Calculated properties

* Li2NiMnTi2O8 (space group C2/m, #12): r²SCAN+U heat of formation -2.51 eV/atom
* rubidium erbium copper selenide RbEr2Cu3Se5 (space group Cmcm, #63): r²SCAN heat of formation -1.31 eV/atom
* SmBiOS2 (space group P4/nmm, #129): r²SCAN+rVV10 heat of formation -1.95 eV/atom
* intermetallic LiIr (space group Pmmn, #59): r²SCAN heat of formation -0.24 eV/atom
* Nd5AsSe5 (space group C2/m): r²SCAN heat of formation -2.13 eV/atom
* Gd2TiO5 (space group Pnma): HSE heat of formation -3.52 eV/atom
* nickel telluride Ni2Te (space group P-3m1, #164): r²SCAN+rVV10 heat of formation -0.11 eV/atom
* intermetallic SmAuPb (space group P6_3mc, #186): r²SCAN heat of formation -0.79 eV/atom
* Mg3MoO6 (space group R-3): r²SCAN+U heat of formation -2.60 eV/atom
* C15 Au2Bi: r²SCAN+rVV10 heat of formation 0.01 eV/atom
* magnesium indium telluride MgIn2Te4 (space group I-4, #82): HSE heat of formation -0.63 eV/atom
* Sb2OSe2 (space group P4/nmm, #129): HSE06+D3 heat of formation -0.53 eV/atom